Calculated properties

crystal & symmetry & functional & result & experiment \\
\hline
TiBe2CN & P-3m1 & DFT (r2SCAN) & theoretical electronic band gap 0.0 eV & - \\
Hf2BTe & P63/mmc & r2SCAN+rVV10 & density 11.11 g/cm3; energy of cohesion 6.43 eV per atom; electronic DOS g(E$_{F}$) 0.467 per eV per atom & - \\
NaGeVO$_{5}$ & No. 15 & DFT (r2SCAN) & formation energy per atom -2.2 eV per atom & - \\
RbKAuAs & No. 11 & hybrid DFT (HSE06) & theoretical min. direct gap 1.53 eV & - \\
Ca2Pt & Pnma & hybrid DFT (HSE06) & theoretical electronic band gap 0.0 eV & - \\
Pd$_{2}$Ga & No. 189 & DFT (PBE) & density 10.35 g/cm3; energy of cohesion 3.93 eV per atom; electronic DOS g(E$_{F}$) 0.47 per eV per atom & - \\
YRhIn & No. 62 & DFT (PBE) & magnetic moment per atom 0.0 μB/atom & - \\
delafossite LuAgO$_{2}$ & No. 166 & hybrid DFT (HSE06) & theoretical min. direct gap 4.38 eV & - \\
LiPd7 & Fm-3m & DFT (PBE) & density 10.42 g/cm3; ΔE vs. competing phases -40 meV per atom; energy of cohesion 3.62 eV per atom; electronic DOS g(E$_{F}$) 1.81 per eV per atom & - \\
potassium disulfate & No. 15 & r2SCAN+rVV10 & density 2.67 g/cm3; energy of cohesion 4.40 eV per atom & density = 2.512 g/cm³ (298 K) \\
KMgBi & No. 129 & r2SCAN+rVV10 & magnetic moment per atom 0.0 μB/atom & - \\
GdAsO4 & I41/amd & DFT (r2SCAN) & volume per atom 14 A^3/atom & - \\